DFT results

Compound	Case	Theory	Remark	Bond length N-Ga [Å]	Bond length N-Ti (to the adsorbate) [Å]
pristine GaN (101̄0) facet	surface N atom (bonded to 3 Ga, and to Ti of the adsorbate; 0.1 Å above the adsorbate-free surface's top heavy atom) beside intact adsorbed Ti(NMe2)4, adsorbate coverage of 1.01 per nm²	r2SCAN+rVV10	partly dissociated, with a bond stretched by over 18%	1.96	2.02